Compound	Method	Result
abstraction reaction RhCl3 + GeH3 → RhCl2 + GeH3Cl in the gas phase	ωB97X-D3(BJ)	Hirshfeld charge of Rh in the first product 0.49 e; length of the newly formed Ge–Cl bond in the second product 2.15 angstrom; second-product Mayer bond order for the newly created Ge–Cl bond 1.01; Hirshfeld charge of the germanium atom in the second product 0.33 e
gas-phase abstraction pathway from RhH(CO)4 + Cl to Rh(CO)4 + HCl	ωB97X-D3(BJ)	Hirshfeld charge of Rh in the first product 0.12 e; length of the newly formed Cl–H bond in the second product 1.28 angstrom; second-product Mayer bond order for the newly created Cl–H bond 0.99; Hirshfeld charge of the chlorine atom in the second product -0.13 e